Simulation summary

Al1 Pd1 (P213), nearest-neighbor C_{i}–v_{Al} pair by r2SCAN + defect scattering theory (remark: not checked against measurements) => residual resistivity increase per at.% of defects, dilute limit 34.8 μΩ cm per at.%
Cu substituting for Si at the coincidence interface of tetragonal MoSi2(110) with N-terminated TiN(111), substituting on the most open Si site, one solute atom per 0.71 nm², matched at 4:9 surface cells, rotated by 0.1°, TiN strained by 0.9% and 0.6% by r2SCAN (remark: not checked against measurements; an idealized interface, with no sites tried inside the TiN) => segregation energy E_seg (zero: solute substituting in bulk MoSi2, negative: bound) -0.30 eV
Mo(110) (clean surface), surface Mo atom (bonded to 10 Mo, and to N of the adsorbate; 0.1 Å above the adsorbate-free surface's top heavy atom) beside intact adsorbed MeNH2, at a coverage of 0.89/nm² by PBEsol ΔSCF on r2SCAN+rVV10 geometries (remark: its lab check passed, but had no case like this) => Mo 3d5/2 core-level binding energy relative to E_F (calibrated against one experimental peak) 227.82 eV, ΔBE(Mo 3d5/2) vs. the substrate peak -0.08 eV
H2O* + F* → HF* + OH* on Rh(100) by rev-vdW-DF2 (remark: not checked against measurements) => energy of reaction with all species adsorbed separately 0.14 eV